DFT results

Calculations on Ta substituting for Sc at the Σ3 (112)[1-10] symmetric tilt grain boundary in L12 Al3Sc (one solute atom per 1.64 nm²) with DFT (r2SCAN) (remark: not checked against measurements) yield a segregation energy from a substitutional site in bulk Al3Sc (negative if bound) (most stable site) of -0.69 eV.